Computed values

formula, symmetry, functional, result
Ba₂Sr(AsO₄)₂, R3̄m, r2SCAN, ρ_calc 5.34 g/cc; energy relative to competing phases 9 meV atom⁻¹; atomisation energy per atom 5.15 eV per atom
Ba₃Fe₂TiO₈, Ama2, r2SCAN+U, ρ_calc 5.78 g/cc; energy relative to competing phases 29 meV atom⁻¹
LiMoO₂, P1̄, r2SCAN, ρ_calc 6.10 g/cc; energy relative to competing phases -9 meV atom⁻¹; atomisation energy per atom 5.33 eV per atom
SrAu₁₁Ga, C2/m, r2SCAN, ρ_calc 15.49 g/cc; energy relative to competing phases 7 meV atom⁻¹; atomisation energy per atom 3.48 eV per atom; total density of states (TDOS) at EF 0.24 per eV per atom
Ta₄Nb₃Mo₂, P1̄, r2SCAN, ρ_calc 12.65 g/cc; energy relative to competing phases 40 meV atom⁻¹; atomisation energy per atom 6.96 eV per atom; total density of states (TDOS) at EF 1.02 per eV per atom
Y₇TaSi₈O₂₈, P1, r2SCAN, ρ_calc 4.38 g/cc; energy relative to competing phases 59 meV atom⁻¹; atomisation energy per atom 6.87 eV per atom
K₃InSb₂, Ibam, r2SCAN+rVV10, ρ_calc 3.39 g/cc; energy relative to competing phases -9 meV atom⁻¹; atomisation energy per atom 2.40 eV per atom
CaLu₂ZrN₄, Cmmm, r2SCAN, ρ_calc 8.40 g/cc; energy relative to competing phases 5 meV atom⁻¹; atomisation energy per atom 6.36 eV per atom